{"formula": "InGaTe2", "sg": "R3m", "xc": "r²SCAN+D3(BJ)", "energy of formation [eV per atom]": -0.42}